Crystal & Case & Theory & Remark & Result \\
\hline
hydrogenated amorphous silicon nitride (SiN:H) with 20% H (modelled as Si44N62H26) & one CO molecule, at one cell's lowest site, centred 2.11 Å from the nearest atom of the undisturbed glass, closest contact C to H 2.05 Å, at rest & r2SCAN+rVV10 & the glass is a bond-switching model; for the intact gas, which may also react with the glass & harmonic wavenumber ν̃ of the highest-frequency guest mode in a rigid glass matrix 2120 1/cm; 2nd highest guest harmonic frequency in the frozen-host approximation 240 1/cm; 3rd highest harmonic frequency of the guest (host atoms fixed) 220 1/cm; harmonic wavenumber ν̃ of the 4th highest guest mode in a rigid glass matrix 190 1/cm; harmonic wavenumber ν̃ of the 5th highest guest mode in a rigid glass matrix 150 1/cm; harmonic wavenumber ν̃ of the 6th highest guest mode in a rigid glass matrix 90 1/cm \\
the aqueous cleavage of the Si-C bond of Si(OH)3-CH2SiH3 (a cluster model of SiC or SiCO) by HF & 3 further explicit waters, etchant at 1 mol/L, dissociative path & ωB97M-V/SMD//B3LYP-D4 & this method missed its lab check; no saddle was found, so a constrained structure stands in for it & electronic energy of the third transition state relative to the separated reactants (Si-F forms and 3 H transfers) 90.0 kJ/mol \\